First-principles data

[HSE06 hybrid DFT] an O vacancy near the interface of nitrided SiO2 on the polar faces of 4H-SiC, 0.4 Å into the amorphous SiO2 from interface 1, the Si face, (0001), of 4H-SiC against nitrided SiO2, total charge 0, reaction: Si-Si + NH3 → Si-NH2 + H-Si (remark: one path at one site in one model; an end point may not be fully relaxed; may include a change elsewhere in the stack; more than one step, with one saddle converged; not checked against measurements): energy of the transition state relative to the neutral site alone and NH3 in the gas = 0.89 eV